Calculated properties

Compound & Method & Remark & Rate per path of hopping on the terrace (250 °C) [s⁻¹] & Rate per path of hopping on the terrace (400 °C) [s⁻¹] \\
\hline
isolated Cu(ads) at step B (triangular microfacet) of Ru(0001) & transition-state theory on PBEsol & the same calculation in r2SCAN+rVV10 missed its lab check on barriers; only a scale, as the barrier is under 3 kT & 1.1e+11 & 2.1e+11 \\